{"formula": "Si₃H₈ adsorbed on a silicon-terminated C54 TiSi₂(111) surface already carrying 1.7 C₆H₆ per square nanometer", "case": "slab cell with a surface area of 1.82 nm²", "xc": "rev-vdW-DF2", "remark": "a pose with a barely broken bond is lower; an adsorbed state may be short-lived; it may split as it lands", "shortest bond from adsorbate H to surface Ti [Å]": 2.04, "longest Si-H bond length within the adsorbate [Å]": 1.53, "Si-Si bond length within the adsorbate [Å]": 2.36}